Calculated properties

Ga<sub>2</sub>ZnZr<sub>2</sub> (space group C2/m, No. 12) by DFT (r2SCAN) => electric field gradient (EFG) V<sub>zz</sub> at zinc nuclei 2.92 ×10²¹ V/m², zinc electric field gradient (EFG) asymmetry parameter 0.65, magnitude of the Zn quadrupole coupling constant 8.62 MHz, highest zero-field quadrupole resonance frequency of the Zn nuclei 2.42 MHz